We ran r²SCAN on a P-site vacancy close to the Al$_{2}$O$_{3}$/InP(001) interface (In-terminated substrate) (IF 1, upper cation-terminated (001) InP face against Al$_{2}$O$_{3}$, depth 8.0 Å in InP, NN: 4 In) (remark: one site in one model; the same calculation in HSE06 missed its lab check) and found that its ε(+1/-1) − E$_{VBM}$, InP is 0.77 eV. We ran HSE on an In vacancy in the interfacial region of pseudomorphic In$_{0.5}$Ga$_{0.5}$As on InP(001) (8.1 Å from the interface 1 plane, in In$_{0.5}$Ga$_{0.5}$As, coordinated to 4 As) (remark: one site in one model; a metastable level; the defect moves or rebonds away from this site; this method missed its lab check) and found that its ε(0/-1) − E$_{VBM}$, InP is 0.75 eV and its thermodynamic transition level (0/-1), energy below the conduction band edge of InP is 0.57 eV.